Compound & System & Theory & Remark & (+1/0) charge transition level above the VBM of monolayer WSe$_2$ [eV] \\
\hline
O vacancy near the interface of an amorphous HfO$_2$ layer on a WSe$_2$ monolayer & 2.0 Å into the amorphous HfO2 from interface 1, at a site bonded to 3 Hf & TASK & one site in one model; one charge is only metastable; the same calculation in HSE06 missed its lab check & 1.75 \\